MACE-MPA-0 (machine-learned potential) gives Co2MnNi (space group P4/mmm, tetragonal) a lowest optical phonon at the zone centre (negative if imaginary) of 163.2 cm⁻¹. HSE06 gives BiFeO3 (space group P4mm) (at 3 GPa) a net magnetic moment of 0.0 μB per atom. Measurements on BiFeO3 (perovskite) find a saturation moment per atom of 0.01 μB (in a saturating field, 5 K, weak ferromagnetism of canted antiferromagnet, epitaxial film, SQUID magnetometry). PET-OMat-S+D3(BJ) (machine-learned potential) gives BiSSe (space group C2/m, monoclinic) a lowest optical phonon at the zone centre (negative if imaginary) of 12.12 cm⁻¹. PBE gives AlIn2GaO6 (space group P-6m2) a formation energy of -2.0 eV per atom. vdW-DF-C09 predicts that Co2Fe2N (space group P4/mmm, tetragonal) (at 2.5 GPa) has a net magnetic moment of 1.5 μB per atom. PBE+D4 gives AuLi2AsTe4 (space group P-42m) a volume of 29 Å³ per atom. PBEsol predicts that Ba2ZrPbO6 (space group Fm-3m) (-1% biaxial strain in the (111) plane) has an energy relative to the unstrained cell of 2.675 meV/atom and a mean in-plane stress, positive in tension of -2.618 GPa. PBE+D3(BJ) gives As5Ga3In3N (space group Pm, monoclinic) (uniaxial ε_[001] = +1.6%, ε_⊥ = 0) a theoretical band gap of 0.0 eV. MACE-MPA-0+D3(BJ) (machine-learned potential) gives CdHg2Te4Zn (space group Pmm2, orthorhombic) a formation energy of -0.2 eV per atom. r2SCAN predicts that ordered PtSi0.25Sn0.75 (space group Pm, monoclinic) has a formation energy of -0.5 eV per atom. PET-OMat-S (machine-learned potential) predicts that HoRu2Sn2 (space group I4/mmm) has a shear modulus (Hill average) of 22.36 GPa, a Young's modulus (Hill average) of 62.78 GPa, an elastic constant C11 of 131.4 GPa, an elastic constant C12 of 90.05 GPa, an elastic constant C13 of 96.92 GPa and an elastic constant C33 of 153.9 GPa. PBEsol predicts that Ge4SSe2Te (space group Pm) has a mean electron effective mass of 0.25 electron masses. PBE predicts that BiO6Sc3 (space group R3, rhombohedral) has a volume of 13 Å³ per atom. PBE+U predicts that Bi6Co2NiO18 (space group P321, trigonal) has a largest spin moment on one atom of 1.740 μB. vdW-DF-C09 predicts that AlMo3Nb3Rh (space group Pmm2, orthorhombic) has a volume of 16 Å³ per atom. PBE gives R-Nb2O5 (space group C2/m) (+1% uniaxial strain along [100]) a hole mass (harmonic mean over directions) of 1.953 m_e.